Calculated properties

Task: estimate the detailed balance with unit sticking on rev-vdW-DF2 result for I* on Si-terminated TiSi(210) (lattice constants b < c < a) (remark: this method missed its lab check on binding energies).
Answer: log10 of the rate constant for desorption in s⁻¹ at 200 °C -14.7, log10 of the rate constant for desorption in s⁻¹ at 300 °C -9.7 and log10 of the rate constant for desorption in s⁻¹ at 400 °C -6.2

Task: estimate the r²SCAN-D4//ωB97X-D3(BJ) result for the gas-phase EI fragmentation pathway ScH2(OH) + e⁻ → [ScH2]⁺ + OH + 2e⁻ (remark: not checked against measurements; a ground state's spin is unsure).
Answer: minimum energy thermochemically required for the reaction at 0 K 12.22 eV